{"compound": "mercury bismuth arsenide (HgBiAs)", "system": "(11-20)-oriented slab, approximately 8 Å thick, with Zn on the outermost Hg sites", "method": "HSE", "calculated smallest direct gap [eV]": 0.707}